Calculated properties

Q: What does rMS-RPBEl give for NbVF6 (I4/mmm, No. 139) (remark: doubtful: the run may have ended in a false, metastable or unconverged electronic or spin state)?
A: The density of states within about 0.4 eV of the Fermi level is 0.519 states/eV per atom and the largest spin moment on one atom is 2.437 μB.

Task: estimate the vdW-DF-cx result for As2Te2Se (Immm, No. 71).
Answer: volume 25.9 Å³/atom

Task: estimate the DFT (PBEsol) result for Ti2BTe (R-3m, No. 166).
Answer: elastic constant C13 82.33 GPa, elastic constant C33 230.1 GPa, elastic constant C44 93.51 GPa, Drude plasma energy (mean over directions) 3.848 eV, Drude plasma energy (in the basal plane) 4.479 eV and Drude plasma energy (along c) 2.074 eV

Task: estimate the DFT (PBEsol) result for Cu2HgSiSTe2Se (Cm, No. 8).
Answer: volume 23.8 Å³/atom

Q: What does DFT (r2SCAN) give for scheelite-type ScVO4 (-0.75% biaxial strain in the (001) plane)?
A: The static dielectric constant is 20.9.

Q: What does DFT (PBEsol) give for Ti6HfSiC4 (P-6m2, No. 187) (on the lattice of Ti6AlSiC4)?
A: The resistivity from phonons at 300 K (in the basal plane) is 22.91 μΩ cm, the resistivity from phonons at 300 K (along c) is 130.9 μΩ cm, the electron-phonon coupling constant λ is 0.367 and the electrons' mean free path at 300 K is 7.997 nm.

Task: estimate the DFT (r2SCAN) result for ordered YAgTe0.5Se1.5 (Cm, No. 8).
Answer: volume 25.9 Å³/atom

Q: What does DFT-LDA give for ordered PtS0.6SeTe0.4 (P3m1, No. 156) (-1% biaxial strain in the (0001) plane)?
A: The density of states within about 0.4 eV of the Fermi level is 0.294 states/eV per atom.

Q: What does PET-OMat-S (machine-learned potential) give for Fe2Rh4SnPb (Cmmm, No. 65)?
A: The bulk modulus is 152 GPa.

Task: estimate the PBEsol+D3(BJ)+U result for Zn2PN3 (Cmc2_1, No. 36) (+1% biaxial strain in the (010) plane).
Answer: computed smallest direct gap 3.799 eV

Q: What does hybrid DFT (HSE06) give for MnSi2 (P4/mmm, No. 123)?
A: The bulk modulus is 189 GPa.

Q: What does BEEF-vdW give for hexagonal MoSi2 (+2.4% biaxial strain in the (10-10) plane)?
A: The energy relative to the unstrained cell is 22.09 meV/atom and the mean in-plane stress, positive in tension is 10.68 GPa.

Task: estimate the optB88-vdW result for LaTi2PdRh (Fmm2, No. 42) (remark: doubtful: it includes the strain energy of another functional's geometry).
Answer: energy of mixing from LaTi2Rh2 and LaTi2Pd2 in the I4/mmm structure -14.76 meV/atom

Task: estimate the vdW-DF2 result for RuTiAl (I4mm, No. 107) (+2.25% shear strain between [110] and [001]).
Answer: density of states within about 0.2 eV of the Fermi level 1.211 states/eV per atom, mean Fermi velocity 1.729 10⁵ m/s, spin polarisation near the Fermi level -3.58 % and largest spin moment on one atom 0.286 μB

Q: What does DFT (r2SCAN) give for Ni6GaAs (P4/mmm, No. 123)?
A: The volume is 11.1 Å³/atom.

Q: What does SOGGA give for AgMg2Ga (R3m)?
A: The mean Fermi velocity is 8.501 10⁵ m/s.